* Si2Se (space group Cmcm): optB86b-vdW E$_{form}$ -0.2 eV per atom
* TlAsSe2 (space group No. 14), neutral Se monovacancy (V_Se): DFT-r2SCAN vacancy-induced Δμ$_{tot}$ 0.00 Bohr magnetons
* orthorhombic Na$_{2}$CdGeS$_{4}$(110) surface (space group Pmn2$_{1}$, orthorhombic): DFT-r2SCAN surface energy γ 0.2 J/m^2
* monoclinic Pd$_{5}$B (space group P2$_{1}$/c, monoclinic): RPBE (remark: on (010)) RPBE electric double-layer capacitance 15.3 μF/cm², potential of zero charge (RPBE) 0.13 V